DFT results

HSEsol run on ordered Bi₂Se₂.₅S₀.₅ (C2/m) (remark: without spin-orbit coupling) finished: calculated band gap = 0.46 eV